Simulation summary

the second transition state in the aqueous cleavage of the Ge-F bond of Ge(OH)3-F by F⁻ (3 further explicit waters, etchant at 1 mol/L, associative path; at this point: Ge-F breaks) was studied in B3LYP-D4/C-PCM, where its Ge–F_LG distance (LG: leaving group) equals 2.769 Å and its abs(ν_imag) equals 89 cm-1.